Computed values

HgInAs (C2/m), +2.4% uniaxial strain along [001] by LDA => DOS within ~0.2 eV of EF 0.342 states/eV per atom